SevenNet-l3i5 (machine-learned potential) predicts that NbTa3Ru2 (space group Amm2) (remark: doubtful: the cell and its end members may not have kept one structure) has a mixing energy relative to NbTa5 and NbRu5 in the Cmmm structure of -247.1 meV/atom.